At the rev-vdW-DF2 level, CH3CH2CH2C adsorbed on the Ru(10-15) surface (remark: this method missed its lab check) shows a formation energy (against CH4(g) and H2(g)) of 1.87 eV.
According to harmonic transition-state theory on r²SCAN+rVV10//rev-vdW-DF2, the reaction of adsorbed Mo(NH2)F3 to form adsorbed Mo(HF)(NH)F2 at the molybdenum/nitrogen-terminated (001) face of beta-phase Mo2N (remark: the same calculation in rev-vdW-DF2 missed its lab check on barriers; may include the slab's own magnetism; only an estimate, as no saddle converged) has a log10 of the forward rate constant in s⁻¹ (200 °C) of -12.2, a log10 of the forward rate constant in s⁻¹ (300 °C) of -7.4 and a log10 of the forward rate constant in s⁻¹ (400 °C) of -4.1.
According to r²SCAN with semicore states, an O atom (bonded to 2 Ga and 2 Zn at 1.87 to 2.13 Å) in amorphous multicomponent oxide with In, Ga and Zn cations in a mole ratio of 1:3:6 (undefected host, quenched structure no. 1) (remark: such values missed their lab check; a learned potential made the glass) has a quadrupole coupling C_Q of ¹⁷O of 4.20 MHz.
According to r²SCAN+rVV10//rev-vdW-DF2, the reaction TiCl* + H* → Ti* + HCl* on Si-terminated C54-TiSi2(111) (remark: the same calculation in rev-vdW-DF2 missed its lab check) has an activation barrier from the separately adsorbed reactants of 2.28 eV.
At the r2SCAN level, a carbon interstitial in zinc blende Si0.5Ge0.5 (an ordered alloy, charge -1, Cs symmetry, atom: the defect's C, with 2 Si and 1 Ge as neighbours) shows a single-atom (Einstein) wavenumber (stiffest axis, with all other atoms held) of 940 cm-1, a single-atom (Einstein) wavenumber (middle axis, with all other atoms held) of 684 cm-1 and a single-atom (Einstein) wavenumber (softest axis, with all other atoms held) of 172 cm-1.
At the ωB97X-D3(BJ) level, the ScCl3···SiHCl3 precursor complex on the gas-phase silylation pathway to Sc(SiCl3)Cl2 + HCl (calculated as a singlet) shows a H-Cl distance (bond that the reaction forms) of 3.03 Å and a H-Cl Mayer bond order (bond that the reaction forms) of 0.00.
According to PBEsol ΔSCF on r²SCAN+rVV10 geometries, a C atom (in C2H8NSi; bonded to 3 H and N; C-N 1.48 Å) of reacted SiH3(NMe2) (split into C2H8NSi (on O and Zn) and H (on Ga)) on bare amorphous InGaZnO4 (coverage 0.86 per nm²) (remark: not checked against measurements; one small patch, and a learned potential made the glass; other products may be lower) has a core-level C 1s binding-energy shift (relative to C bonded to 3 H and N in gaseous SiH3(NMe2)) of 0.40 eV.
According to r2SCAN, cleavage on the (11-20) plane of Al2O3 [R-3c] (corundum-type structure, cut between atomic planes 0.54 Å apart, with O outermost on both sides) (remark: on a k-mesh that may miss the band edges) has a computed band gap (at a rigid opening of 0.15 Å) of 6.78 eV, a computed band gap (at a rigid opening of 0.3 Å) of 6.21 eV, a computed band gap (at a rigid opening of 0.45 Å) of 5.64 eV, a computed band gap (at a rigid opening of 0.6 Å) of 5.08 eV, a computed band gap (at a rigid opening of 0.8 Å) of 4.42 eV and a computed band gap (at a rigid opening of 1.05 Å) of 3.76 eV.
At the HSE06 on r²SCAN geometries level, an O atom (bonded to 4 In; 3.68 Å from the defect) at an O vacancy (charge 0; the missing O was bonded to 3 In; nearest metals In at 1.7 Å, In at 2.1 Å, In at 2.3 Å, In at 3.3 Å and In at 4.0 Å) in In2O3 (amorphous) (remark: such values missed their lab check; a learned potential made the glass; the structure isn't a minimum in HSE06; it may ionize in a larger cell) shows a quadrupole coupling C_Q of ¹⁷O of 4.77 MHz.
According to HSE06 ΔSCF on r²SCAN geometries, a Ga atom (with a share of the trapped electrons; neighbours O at 1.94, 1.97, 1.97 and 2.09 Å; nearest metal Ga at 2.41 Å; 2.52 Å from the defect) at interstitial H (charge -1; as a hydroxyl; nearest metals Ga at 2.5 Å, Ga at 2.5 Å, Zn at 2.9 Å, Ga at 3.0 Å and Ga at 3.2 Å) in amorphous Ga-Zn-O with Ga:Zn = 2:1 (remark: not checked against measurements; a learned potential made the glass; metals trap two of the electrons, and in HSE06 such forms are almost never as stable as charge +1; includes a lasting rearrangement of the glass; without the cell's charged background, about 0.2 eV higher per unit of positive charge) has a core-level Ga 2p binding-energy shift (relative to its element's mean in the defect-free film) of -0.46 eV.
At the optB88-vdW//rev-vdW-DF2 level, Cu3N [Pm-3m] (remark: not checked against measurements) shows a harmonic enthalpy of formation at 298 K (from solid Cu and N2 gas at 1 bar) of 0.233 eV/atom.
At the HSE06 ΔSCF on r²SCAN+rVV10 geometries level, a Br atom (bonded to Hf; accepting 2 H bonds from N; one of 4 alike) of intact adsorbed HfBr4 on β-Si3N4(0001) (6.0 NH2/nm², 6.0 NH/nm²) (0.67 nm⁻² coverage) (remark: not checked against measurements) shows a core-level Br 3d5/2 binding-energy shift (relative to Br bonded to Hf in gaseous HfBr4) of -3.12 eV.
At the transition-state theory on r²SCAN+rVV10 level, the reaction O-H* + Hf(MeCp)2Me(OMe) → O-Hf(MeCp)2Me* + MeOH (Hf(MeCp)2Me(OMe) = methoxo(methyl)bis(methylcyclopentadienyl)hafnium) at a full inhibitor layer of bis(dimethylamino)dimethylsilane (bound by SiMe2(NMe2)2 + H* → SiC4H12N* + C2H7N; 1.7 per nm²) on OH-terminated amorphous HfO2 (6.7 OH nm⁻²) (surface cell area 1.19 nm², p = 10 Pa) (remark: not checked against measurements; a surface atom is drawn up, over an unknown barrier; from a constrained structure, not a true saddle; one patch of a glass that a learned potential made; with estimated vibrations) shows a Arrhenius activation energy of the reaction from the adsorbed state (250 °C) of 1.89 eV, a log10 of the prefactor of the reaction from the adsorbed state in s⁻¹ (250 °C) of 10.8, a log10 of the rate constant of the reaction from the adsorbed state in s⁻¹ (250 °C) of -7.4 and a log10 of the reaction probability per collision (250 °C) of -20.6.
According to LDA on r²SCAN+rVV10 geometries, a freestanding Hf0.5Zr0.5O2 membrane with (010) faces and 5 cation layers, derived from the centrosymmetric Pbcn polymorph (hkl relative to a 4.9 Å × 5.7 Å × 5.2 Å cell, alternating Hf and Zr cation planes, unpassivated) (remark: not checked against measurements) has a surface energy (mean of both faces) of 1.5 J/m2, an energy relative to the bulk monoclinic (P21/c) phase of 679.7 meV per cation, an energy of the crystal that it was cut from relative to the bulk monoclinic (P21/c) phase of 194.4 meV per cation and a magnitude of the difference between its faces' vacuum levels of 0.20 eV.
According to harmonic transition-state theory on r²SCAN+rVV10//rev-vdW-DF2, Si2H6* → 2 SiH3* on Br-precovered Mo(110) (3.6 Br/nm²) (slab cell with a surface area of 1.12 nm²) (remark: the same calculation in rev-vdW-DF2 missed its lab check on clean surfaces' barriers; it may split as it lands; only an estimate, as no saddle converged; further bonds break past the saddle) has a log10 of the forward rate constant in s⁻¹ (200 °C) of 13.0, a log10 of the forward rate constant in s⁻¹ (300 °C) of 12.9 and a log10 of the forward rate constant in s⁻¹ (400 °C) of 12.7.
At the CCSD(T)//ωB97X-D3(BJ) level, the gas-phase dissociative electron attachment e⁻ + Ti(NH2)2(NMe2) → Ti(NH2)(NMe2) + NH2⁻ (remark: not checked against measurements; a structure keeps a stray imaginary mode) shows a thermochemical threshold energy at 0 K of 3.54 eV.